crystal	system	functional	remark	result
GaAs(110) passivated by one OH on each outermost Ga and one H on each outermost As	etch step *AsH + HBr(g) → Br (on 1 Ga) + *AsH-H (HBr splitting its H-Br bond), cell area 1.35 nm²	r²SCAN+rVV10	the saddle may be that of another motion; the surface is metastable, as it has a lower form	Bader charge on the reacting Ga atom in the transition state 0.73 e; Bader charge on the reacting As atom in the transition state -0.21 e; Bader charge on the reacting Br atom in the transition state -0.10 e; Bader charge on the reacting H atom in the transition state 0.10 e
otherwise clean GaP(001)(2×4) terminated by heterodimers	reaction PH3(g) + Cl* → PH2* + HCl(g) (exchange with a surface group; the molecule's H atom bonds to the surface group's Cl atom, and the rest of the molecule stays on the surface) at a surface Ga atom, H on an adjacent P atom, 2.36 nm² surface cell	r²SCAN+rVV10	charges from the smooth valence density	net Bader charge of the reacting Ga at the TS 0.44 e; net Bader charge of the reacting Cl at the TS -0.46 e; net Bader charge of the reacting P at the TS 0.58 e; net Bader charge of the reacting H at the TS 0.34 e